{"formula": "gaseous InMe(iPr)", "case": "name: isopropyl(methyl)indium", "xc": "ωB97X-D3(BJ)", "Hirshfeld charge on the In atom [e]": 0.34, "Hirshfeld charge on the methyl ligand [e]": -0.20, "Hirshfeld charge on the isopropyl ligand [e]": -0.14, "Hirshfeld spin population on the In atom": 0.68, "Hirshfeld spin population on the methyl ligand": 0.13, "Hirshfeld spin population on the isopropyl ligand": 0.19}